Simulation summary

vacuum-separated ZrO₂ (111) slab containing 3 cation planes and constructed from the cubic structure (space group Fm-3m), pristine surface, fixed symmetry / r2SCAN+rVV10 (remark: not checked against measurements; keeps its phase only while its symmetry is held; the k-mesh can miss a band edge) / EA (bulk band edge, mean of both faces) 3.26 eV
freestanding (1̄01)-oriented monoclinic HfO₂ (P21/c) thin film with a thickness of 8 cation layers, H₂O uptake: 3 per 35 Å² per face / one-shot HSE06 on r2SCAN+rVV10 orbitals and geometries (remark: not checked against measurements; sensitive to the arrangement of H; the k-mesh can miss a band edge) / electron affinity Eea of the termination with the higher vacuum energy, using the bulk conduction band edge 1.37 eV / electron affinity E_vac − EC (bulk EC, lower of the two faces' vacuum levels) 1.30 eV
freestanding (110)-oriented monoclinic Hf₀.₅Zr₀.₅O₂ (P21/c) thin film with a thickness of 8 cation layers, Hf and Zr planes interleaved one by one, +1.5% applied biaxial strain, both faces bare / r2SCAN+rVV10 (remark: not checked against measurements; the k-mesh can miss a band edge) / electron affinity Eea of the termination with the higher vacuum energy, using the bulk conduction band edge 1.82 eV / electron affinity E_vac − EC (bulk EC, lower of the two faces' vacuum levels) 1.79 eV